* HfZrO4 (Pc), Al on Hf's site next to Al on Hf's site, polar orthorhombic phase, Hf and Zr in alternate (001) planes, charge -1, spin 1/2, about C1 symmetry, nucleus: Zr with 7 O at 2.03 to 2.33 Å, 2.22 Å from the atom with the most spin: DFT-HSE06 (remark: this charge is never the stable one; the isotropic part lacks core polarization) axial ⁹¹Zr hyperfine coupling b (A∥ = a + 2b) -0.55 MHz
* monoclinic ZrO2 (P21/c), Nb on Zr's site next to interstitial O, charge 0, spin 1/2, about C1 symmetry, nucleus: Zr with 7 O at 2.06 to 2.30 Å, 3.13 Å from the atom with the most spin: DD-PBE0 on HSE06 geometries (remark: this charge is never the stable one; the isotropic part lacks core polarization) axial ⁹¹Zr hyperfine coupling b (A∥ = a + 2b) 0.22 MHz
* zircon-type ZrSiO4, V_O-V_O associate, charge +1, spin 1/2, about C2v symmetry, nucleus: Zr with 6 O at 2.11 to 2.23 Å, 2.95 Å from the atom with the most spin: DFT-HSE06 (remark: hardly checked against measurements for such a metal; the orbital term is left out, and may be large; the isotropic part lacks core polarization) axial ⁹¹Zr hyperfine coupling b (A∥ = a + 2b) -4.31 MHz